Compound, Symmetry, Theory, Result
Zr4Co2In5, P2/m, DFT (r2SCAN), "electrons per atom (filled shells, In 5p) 2.2; band centre from the Fermi level (filled shells, In 5p) -2.83 eV"
Ba1 Te3 Ti1, #20, r2SCAN+rVV10, field gradient Vzz (Ba) 2.64 ×10²¹ V/m²; field gradient's asymmetry (Ba) 0.41; quadrupole coupling size (Ba) 15.1 MHz; highest NQR line (Ba) 7.74 MHz; field gradient Vzz (Ti) -2.71 ×10²¹ V/m²; field gradient's asymmetry (Ti) 0.09
SrCu2Sn2, C2/m, DFT (r2SCAN), mean interband ε2 from 800 to 2500 nm 16
Mg5 Pd4 Rh1, #123, DFT (r2SCAN), elastic constant (C11) 134 GPa; elastic constant (C12) 110 GPa; elastic constant (C13) 79.3 GPa; elastic constant (C33) 179 GPa; elastic constant (C44) 62.5 GPa; elastic constant (C66) 70.2 GPa
In1 Sc2 Zn1, #225, DFT (r2SCAN), shear modulus 37.8 GPa; Young's modulus 97.4 GPa; Poisson ratio 0.29; density 5.48 g/cm³; hydrostatic bulk modulus 77.1 GPa; universal anisotropy index 3.8
C11H22INO2, P21, r2SCAN+rVV10, energy above hull 117 meV/atom; cohesive energy 4.26 eV/atom; density 1.70 g/cm³; formation energy with spin-orbit coupling -0.258 eV/atom
BaScZn10, Pmmm, DFT (r2SCAN), nearest neighbours (Zn–Zn) 2.51 Å; nearest neighbours (Sc–Zn) 2.90 Å; nearest neighbours (Ba–Zn) 3.23 Å
C1 Mg2 N1 Ti4, #164, DFT (r2SCAN), interband ε2 (0.5 eV) 29; interband ε2 (0.75 eV) 30; interband ε2 (1 eV) 28; interband ε2 (1.25 eV) 24; interband ε2 (1.5 eV) 20; interband ε2 (2 eV) 14
K2 S6 Sn1 Y2, #12, r2SCAN+rVV10, nearest neighbours (Sn–S) 2.57 Å; nearest neighbours (Y–S) 2.74 Å; nearest neighbours (K–S) 3.17 Å
K4Pu3ZrSe8, R-3m, r2SCAN+rVV10, site moments (Pu) 4.97 μB; site moments (Zr) 0.21 μB
Br6 In1 Rb2 Sc1, #148, r2SCAN+rVV10, mean Bader charge (Rb) 0.87 e; mean Bader charge (Sc) 1.92 e; mean Bader charge (In) 0.75 e; mean Bader charge (Br) -0.74 e
Co1 Mn2 Pt5, #55, DFT (r2SCAN), states at the Fermi level per eV per atom of its element (Mn 3d) 0.27; states at the Fermi level per eV per atom of its element (Co 3d) 0.36; states at the Fermi level per eV per atom of its element (Pt 5d) 0.41